Task: estimate the r²SCAN result for PbZn₄SiTeO₁₀ [Pnma].
Answer: incompressibility 116 GPa

Task: estimate the r²SCAN result for La₂Pt₄CuAs₃ [P4̄m2].
Answer: absorption cross section per unit volume of a small sphere in water from 400 to 700 nm 15 μm²/μm³ and absorption cross section per unit volume of a small sphere in water from 700 to 1350 nm 7.3 μm²/μm³

Q: What does r²SCAN give for LaWO₄Cl [Pnma]?
A: The elastic stiffness constant C11 is 140 GPa, the elastic stiffness constant C12 is 30.4 GPa, the elastic stiffness constant C13 is 49.1 GPa, the elastic stiffness constant C22 is 105 GPa, the elastic stiffness constant C23 is 68.5 GPa and the elastic stiffness constant C33 is 164 GPa.

Q: What does r2SCAN+U give for Cs2KMoF6 [Fm-3m]?
A: The shear modulus G is 18.4 GPa, the elastic modulus (E) is 47.6 GPa, the negative ratio of transverse to axial strain is 0.29, the D_calc is 4.36 g/cm^3, the bulk modulus (K) is 38.4 GPa and the universal anisotropy index A^U is 1.1.
In the lab, it shows a density of 4.32 g/cm³ (elpasolite, powder).

Task: estimate the r²SCAN result for Ca₂US₄ [Pbam].
Answer: unsigned on-site spin magnetic moment (U, w/ SOC) 1.78 μB and total spin moment M_spin with spin–orbit coupling (SOC) 1.89 μB per formula unit

Task: estimate the r²SCAN result for Cu₂PtSi [Immm].
Answer: plasma energy 6.83 eV, rms Fermi velocity ⟨v_F²⟩^(1/2) 9.25 ×10⁵ m/s, figure of merit ρ0λ 10.2 ×10⁻¹⁶ Ω m², lowest Drude plasma frequency 4.90 eV, maximum Drude plasma frequency 7.71 eV and ρ0λ along the best axis 8.25 ×10⁻¹⁶ Ω m²

Q: What does r2SCAN+rVV10 give for RbIn₂Sn₂Br₇ [Imm2]?
A: The shortest Sn–Br bond length is 2.70 Å, the shortest In–Br bond length is 2.98 Å and the shortest Rb–Br bond length is 3.61 Å.

Q: What does r²SCAN give for Ca₄RhP [P4/mmm]?
A: The shortest Ca–Rh bond length is 2.96 Å and the shortest Ca–P bond length is 3.01 Å.

Q: What does r²SCAN give for Hf₄RuIr₃ [I4/mmm]?
A: The density of states at the Fermi level with spin-orbit coupling is 0.49 per eV per atom and the atomisation energy per atom including spin-orbit effects is 7.11 eV atom⁻¹.

Q: What does r2SCAN shifted to the HSE06 gap with spin–orbit coupling give for SrThF₆ [Fm3̄m]?
A: The static refractive index n(0) is 1.35, the clamped-ion dielectric permittivity ε(∞) is 1.81, the index of refraction at 589 nm is 1.35, the νd is 84, the optical absorption edge at 1 μm⁻¹ (direct transitions only) is 9.15 eV and the calculated absorption edge offset above Eg is 0.73 eV.

Q: What does HSE06 give for CsRbTeF6 [P3]?
A: The calculated minimum direct energy gap is 6.23 eV, the calculated Eg (with SOC) is 6.01 eV and the calculated lowest direct bandgap including spin-orbit interaction is 6.07 eV.

Task: estimate the r²SCAN result for Sr₂Mg₃H₁₀ [C2/m].
Answer: pressure derivative of the band gap 5.8 meV/GPa, calculated V(dE_g/dV) -0.26 eV, calculated slope of the minimum direct gap vs. ln(V/V0) -1.18 eV and bulk modulus (K) 44.5 GPa